- Zn2SnGeP4 (I-4), +2.4% shear strain between [100] and [001]: PBEsol+D3(BJ) computed bandgap 0.92 eV
- BaSrNb<sub>2</sub>O<sub>6</sub> (No. 225), at 2.5 gigapascals: LDA near-Fermi-level density of states (DOS, window half-width ≈ 0.2 eV) 0.238 states/eV per atom
- ferroelectric LiNbO<sub>3</sub> (No. 161): HSE06 computed minimum direct band gap 5.154 eV; vs lab value: smallest direct gap 3.8 eV (single crystal, optical absorption)
- Zn<sub>2</sub>GeSiN<sub>4</sub> (No. 121), uniaxial strain ε = -1% along [001]: AM05 mean atomic volume 10.7 A^3/atom
- TiSiCSn (No. 160): HSE06 mean atomic volume 17.9 A^3/atom
- Rb<sub>2</sub>TeBr<sub>3</sub>Cl<sub>3</sub> (No. 8): PBEsol (remark: without LO-TO splitting) ω<sub>max</sub>(Γ) 257 cm-1
- Zr3NbPd2 (P4/mmm): MACE-MPA-0 (machine-learned potential) formation energy per atom -0.42 eV per atom
- SrPbAlNbO<sub>6</sub> (No. 216): MS-B86bl (remark: doubtful) orientationally averaged effective hole mass (harmonic average) 1.421 m_0
- Ta<sub>2</sub>V<sub>3</sub>Fe (No. 166): MS-PBEl mean atomic volume 14.3 A^3/atom
- ZrWCoSi<sub>2</sub> (No. 22): HSE06 near-Fermi-level density of states (DOS, window half-width ≈ 0.4 eV) 0.333 states/eV per atom, degree of spin polarisation around E<sub>F</sub> 0.06 %, largest local magnetic moment (spin contribution) 2.027 μB
- Fe3Ge (Pm-3m), -3% uniaxial strain along [111]: LDA (remark: without LO-TO splitting) ω<sub>max</sub>(Γ) 311 cm-1
- BeAl<sub>2</sub>Te<sub>3</sub>Se (No. 1): HSE06 computed minimum direct band gap 2.449 eV
- Au2MgSiTe4 (I-4): LDA mean atomic volume 29.0 A^3/atom
- Rb2SeI6 (Fm-3m): HSEsol computed minimum direct band gap 1.836 eV
- WTa (Fd-3m): HSE03 (remark: doubtful) Fermi-surface average of v<sub>F</sub> 7.176 10⁵ m/s
- Ta<sub>3</sub>In (No. 123), biaxially strained by -1.2% in the (100) plane: PET-MAD-S 1.6 (machine-learned potential) minimum optical phonon frequency ω<sub>min</sub> at the Γ point (imaginary modes negative) 107.0 cm-1
- SrAg<sub>2</sub>S<sub>2</sub> (No. 139): PBEsol electron effective mass m* 0.14 m_0
- ReAlB4 (P6/mmm): HSE12s minimum optical phonon frequency ω<sub>min</sub> at the Γ point (imaginary modes negative) -32.85 cm-1
- CuGa<sub>5</sub>O<sub>8</sub> (No. 216): LDA near-Fermi-level density of states (DOS, window half-width ≈ 0.4 eV) 0.463 states/eV per atom, degree of spin polarisation around E<sub>F</sub> -10.64 %, largest local magnetic moment (spin contribution) 0.098 μB
- MnRuNiAl (No. 216): HSE06 formation energy per atom -0.53 eV per atom
- Cd4Zn3S6Se (R3m), -0.5% biaxial strain in the (0001) plane: HSE06 (remark: without LO-TO splitting) ω<sub>max</sub>(Γ) 333 cm-1
- LaScZn<sub>2</sub> (No. 123): PET-OMat-S (machine-learned potential) isotropic shear modulus μ (Hill approximation) 23.96 GPa, Young's modulus E in the Hill approximation 62.79 GPa, elastic stiffness constant C<sub>11</sub> 67.63 GPa, elastic stiffness constant C<sub>12</sub> 47.37 GPa, elastic stiffness constant C<sub>13</sub> 46.95 GPa, elastic stiffness constant C<sub>33</sub> 81.19 GPa
- Rb<sub>4</sub>SSe (No. 166): r²SCAN+rVV10 electron effective mass m* 0.34 m_0
- CaRuNiSi<sub>2</sub> (No. 119): PBEsol mean atomic volume 15.6 A^3/atom